{"formula": "a-InGaZnO4 cooled at a rate of 3 × 10¹² K/s", "case": "Zn atom (bonded to 5 O; to 4 O without the defect; 3.83 Å from the defect) at interstitial H (charge -1; as H on metal; nearest metals Zn at 1.8 Å, In at 1.9 Å, Zn at 2.5 Å, In at 3.4 Å and Zn at 3.5 Å)", "xc": "r2SCAN meta-GGA", "remark": "not checked against measurements; a learned potential made the glass; usually not the lowest form at this charge; includes a lasting rearrangement of the glass; without the cell's charged background, about 0.2 eV higher per unit of positive charge; with the core hole its sign may differ", "Zn 1s XPS binding energy shift (initial-state approximation) referenced to the mean of all Zn sites in the defect-free film [eV]": 0.00, "ΔEB(Zn 1s, initial state) with respect to the same site in the defect-free cell [eV]": 0.00}
{"formula": "gas-phase electron–HfI4 collision process yielding the HfI3⁺ fragment ion, a neutral I atom and 2 free electrons", "xc": "r2SCAN-D4//ωB97X-D3(BJ)", "remark": "not checked against measurements", "0 K thermochemical threshold energy [eV]": 11.00}
{"formula": "Cu (copper)", "sg": "Fm-3m, No. 225", "case": "pair of substitutional In and Pd atoms on the Cu sublattice, 108-site cell, d_pair = 4.41 Å, site-to-site distance 4.37 Å, 2 host neighbors in common", "xc": "RPBE on rescaled r2SCAN geometries", "remark": "the same calculation in r2SCAN missed its lab check on indium's pairs in Cu and Ag", "pair binding energy (positive when binding is favorable) [eV]": 0.021}
{"formula": "BaPt4Ge12", "sg": "Im-3", "case": "r2SCAN structure", "xc": "r2SCAN + spin-orbit coupling", "average Fermi velocity [×10⁵ m/s]": 4.21}
{"formula": "low-density amorphous SiO2", "case": "one Ne atom, bottleneck of one cell, d(center–nearest atom) = 3.08 Å in the unperturbed host, guest–host d_min = 3.08 Å for Ne···O", "xc": "PBE0-D3(BJ) on r2SCAN+rVV10 geometries", "remark": "not checked against measurements; the glass is a bond-switching model; the barrier is only a lower bound for its path; a lower path may be missing; the top is approximate, as no saddle converged", "overall permeation barrier along the optimal minimum-energy path (MEP) through the glass, referenced to the isolated gas species [eV]": -0.06, "overall diffusion barrier along the optimal minimum-energy path (MEP) through the glass, referenced to the lowest-energy site [eV]": 0.02}
{"formula": "bare tungsten(110)", "case": "HfCl4 adsorbed on a full inhibitor layer of (dimethylamino)trimethylsilane (bound by SiMe3(NMe2) → SiC5H14N* + ½ H2; 2.0 per nm²), less one molecule per cell,, in-plane cell area 1.48 nm²", "xc": "r2SCAN+rVV10", "minimum interatomic distance between Cl of the adsorbed molecule and W of the substrate surface [Å]": 2.53, "minimum interatomic distance between Hf of the adsorbed molecule and W of the substrate surface [Å]": 2.74, "z-position of the precursor Hf relative to the top heavy atom of the undisturbed layer [Å]": -2.4, "Q_Bader(adsorbate) [e]": -0.87}
{"formula": "Si (elemental silicon)", "case": "substitutional B dopant neighboring a substitutional Pt dopant, charge 0, spin 1/2, about C3v symmetry, nucleus: B with 3 Si at 2.06 to 2.07 Å and 1 Pt at 2.16 Å, part of the defect and with the most spin", "xc": "PBEsol on HSE06 geometries", "isotropic hyperfine parameter a for ¹¹B [MHz]": 11.9, "A_dip(¹¹B) (A∥ = A_iso + 2A_dip) [MHz]": 11.0, "nuclear quadrupole coupling constant of ¹¹B [MHz]": 0.06, "Voronoi spin population of the atom [electrons]": 0.184}
{"formula": "atomic Ru adsorbed on Ru(0001)", "xc": "rev-vdW-DF2", "adsorbate net charge from Bader charge analysis [e]": -0.05, "work function change upon adsorption at one adsorbate per 1.02 nm² [eV]": -0.40, "highest adsorbate normal-mode frequency (harmonic approximation) [1/cm]": 211}
{"formula": "amorphous indium gallium oxide with an atomic In:Ga ratio of 1:5", "case": "H atom (of a hydroxyl; nearest O at 0.982 and 1.78 Å; its O has Ga at 1.86 Å (which has 4 O), Ga at 1.96 Å (5 O)) at interstitial H (charge +1; as a hydroxyl; nearest metals Ga at 2.3 Å, Ga at 2.4 Å, Ga at 2.5 Å, Ga at 2.8 Å and Ga at 3.4 Å)", "xc": "HSE06 on r2SCAN geometries", "remark": "such values missed their lab check, which had only other elements; a learned potential made the glass; includes a lasting rearrangement of the glass", "²H quadrupole coupling C_Q (eQV_zz/h) [MHz]": 0.238, "quadrupolar asymmetry parameter ηQ": 0.16}
{"formula": "the gas-phase reaction Ge(OAc)2 → Ge(OAc) + OAc", "xc": "PBE0-D3(BJ)", "shortest Ge-O bond length to the leaving ligand in the reactant [Å]": 1.971, "longest Ge-O contact to the leaving ligand before dissociation, in the reactant [Å]": 2.215, "total bond order to the leaving ligand (Wiberg-Mayer analysis)": 0.86, "q_Bader(leaving ligand) in the reactant [e]": -0.67, "vertical bond dissociation energy, electronic energy only [kJ/mol]": 412}
{"formula": "the Σ7 (111) twist grain boundary in rock-salt TiN", "xc": "RPBE", "remark": "not checked against measurements", "σGB (grain boundary energy) [J/m²]": 1.507}
{"formula": "O2 adsorbed on a bare GaN(10-10) slab", "case": "undissociated, 1.01 molecules/nm²", "xc": "HSE06-D3//r2SCAN+rVV10", "remark": "not checked against measurements", "adsorption energy E_ads (negative = exothermic) [eV]": -0.65}